With PBE, we obtain for Sr2ZrTiO6 (P4/mmm) a volume of 13 A^3/atom.

With PBE, we obtain for NiPt3Si4 (Pm) (-1.2% biaxial strain in the (001) plane) a N(E) within ~0.2 eV of E_F of 0.305 states/eV per atom, an energy difference ΔE with respect to the unstrained lattice of 3.607 meV/atom and an avg. in-plane stress (+ = tension) of -3.219 GPa.

Measurements on unstrained SrTiO3 (cubic perovskite, Pm-3m) find a smallest direct gap of 3.75 eV (Γ-Γ). With LDA, we obtain for SrTiO3 (R3m) (+2.25% biaxial strain in the (11-20) plane) (remark: doubtful: the cells may differ in a second way, such as a distortion that only some of them made, so their differences needn't come from the stated change) a computed E_g (direct) of 2.249 eV.

Calculations on CaMgSnO4 (I4mm) with PBEsol (remark: doubtful) yield a formation energy of -2.1 eV per atom.

Calculations on Sc5In2GaN8 (Cm) (+1.5% [100] uniaxial strain) with PBEsol yield an electron effective mass m* of 0.42 m_e.

With PBEsol, we obtain for CoCuAg2 (P4/mmm) a density of 10.13 g/cc, a mean nearest-neighbour (NN) spacing of 2.689 angstrom, a unit cell dimension a of 2.689 angstrom, a c of 7.669 angstrom and a mean Ag-site bond distance (CN = 14) of 2.854 angstrom.

With PBEsol, we obtain for CoNi7Si3Ge (Pm) (+1.2% [001] uniaxial strain) a volume of 11 A^3/atom.

With PBEsol, we obtain for Li3Te4NbO12 (P1) a computed E_g (direct) of 3.070 eV.